Simulation summary

When a two-dimensional crystal of In8Te2Se5S (uniaxially strained in-plane by -3%, normal to a shortest lattice vector) is calculated with DFT-PBEsol, the E_vac − E_CBM is 4.20 eV.

When a two-dimensional crystal of Hf2Zr3S10 is calculated with DFT-r2SCAN, the E_vac − E_CBM is 5.21 eV.

When a two-dimensional crystal of PtS2 (platinum disulfide) is calculated with DFT-PBE, the E_vac − E_CBM is 4.63 eV.

We ran r2SCAN+D3(BJ) on a two-dimensional crystal of WSeTe (+1% in-plane biaxial strain) (remark: doubtful) and found that its E_vac − E_CBM is 4.16 eV.

We ran HSE06@PBE on a sheet of BiSb5Te9 (-1% uniaxial strain in its plane, at right angles to a shortest lattice vector) and found that its E_vac − E_CBM is 4.14 eV.

We ran HSE06@PBE on a sheet of Mo2SSe3 (-1.5% uniaxial strain along a shortest lattice vector) (remark: doubtful) and found that its E_vac − E_CBM is 3.26 eV.

We ran DFT-HSE06 on a two-dimensional crystal of PbCdBr4 (+0.5% in-plane biaxial strain) and found that its E_vac − E_CBM is 3.34 eV.

We ran PW91 on a two-dimensional crystal of CdI2 (cadmium iodide) and found that its E_vac − E_CBM is 4.00 eV.